Computed values

Crystal, Symmetry, Functional, Result
Na2Be(CN2)2, Pn-3m, DFT (PBEsol), high-frequency dielectric constant 2.70; lowest optical phonon frequency at Γ -186 cm⁻¹; maximum phonon frequency ω_max at Γ (with NAC) 2267 cm⁻¹
Mg₂BaF₆, Fm-3m, r2SCAN meta-GGA, high-frequency dielectric constant 2.11
MgGa2Te4, I-4, r2SCAN meta-GGA, high-frequency dielectric constant 7.57; lowest optical phonon frequency at Γ 59 cm⁻¹; maximum phonon frequency ω_max at Γ (with NAC) 265 cm⁻¹
AlRbSi₂Te₆, P1, r2SCAN meta-GGA, high-frequency dielectric constant 6.98
IO2F, C2, r2SCAN meta-GGA, high-frequency dielectric constant 3.55; lowest optical phonon frequency at Γ -193 cm⁻¹; maximum phonon frequency ω_max at Γ (with NAC) 910 cm⁻¹
InGaSe3, Cc, r2SCAN meta-GGA, high-frequency dielectric constant 6.78; lowest optical phonon frequency at Γ 46 cm⁻¹; maximum phonon frequency ω_max at Γ (with NAC) 294 cm⁻¹
Ti₂O₇C₂, C2/m, r2SCAN meta-GGA, high-frequency dielectric constant 3.06
I-WCu₂S₄, I-42m, r2SCAN meta-GGA, high-frequency dielectric constant 6.31